PET-MAD-S 1.6+D3(BJ) (machine-learned potential) run on CdZn6Te7 in R3m finished: shear modulus (VRH average) = 22.00 GPa, polycrystalline Young's modulus (Hill) = 57.24 GPa, elastic stiffness c11 = 81.96 GPa, elastic stiffness c12 = 32.46 GPa, elastic stiffness c13 = 28.01 GPa, elastic stiffness c33 = 90.78 GPa
MACE-MPA-0 (machine-learned potential) run on MgSeO4 in No. 82 finished: shear modulus (VRH average) = 8.02 GPa, polycrystalline Young's modulus (Hill) = 20.25 GPa, elastic stiffness c11 = 28.69 GPa, elastic stiffness c12 = 0.11 GPa, elastic stiffness c13 = 11.39 GPa, elastic stiffness c33 = 26.91 GPa
MACE-MPA-0 (machine-learned potential) run on Ni2Cu3Al3 in P-62m finished: shear modulus (VRH average) = 55.21 GPa, polycrystalline Young's modulus (Hill) = 144.5 GPa, elastic stiffness c11 = 192.8 GPa, elastic stiffness c12 = 100.0 GPa, elastic stiffness c13 = 85.50 GPa, elastic stiffness c33 = 203.2 GPa
MACE-MPA-0 (machine-learned potential) run on SrBi2HfS5O in No. 1 finished: shear modulus (VRH average) = 13.84 GPa, polycrystalline Young's modulus (Hill) = 37.11 GPa, highest zone-center phonon frequency of the computed cell = 551.2 1/cm, enthalpy of mixing ΔH_mix from the R3 end members SrBi2HfO6 and SrBi2HfS6 = -18.45 meV per atom, isotropic Poisson ratio (VRH) = 0.341, vL (polycrystal) = 3.204 km/s